{"formula": "Sc2GaAlO6", "sg": "P-6m2, #187", "case": "biaxially strained by +1.5% in the (10-10) plane", "xc": "PBE", "calculated smallest direct gap [eV]": 3.231}
{"formula": "HfCoSi2", "sg": "Pmmm, #47", "xc": "PET-OMat-S (machine-learned potential)", "volume [Å³/atom]": 14.1}
{"formula": "LiScSTe", "sg": "Pmm2, #25", "case": "biaxially strained by -3% in the (001) plane", "xc": "revTPSS", "energy relative to the unstrained cell [meV/atom]": 17.25, "mean in-plane stress, positive in tension [GPa]": -4.013}
{"formula": "B11 TiAg", "case": "at 3 GPa", "xc": "vdW-DF2", "remark": "doubtful", "density of states within about 0.2 eV of the Fermi level [states/eV per atom]": 0.544, "mean Fermi velocity [10⁵ m/s]": 3.319}